PET-OMat-S (machine-learned potential) predicts that Al2GaInB2As6 in Pm has a ΔH_f of -0.08 eV/atom.